First-principles data

Within AK13, PbZnSSe (P63mc) is found to have a ⟨ε∞⟩ of 5.709 and a polarization-averaged long-wavelength refractive index of 2.389.